- orthorhombic Mg<sub>4</sub>Se<sub>5</sub>Zn (space group Cmc2<sub>1</sub>): r2SCAN+rVV10 volume per atom 25.3 Å^3/atom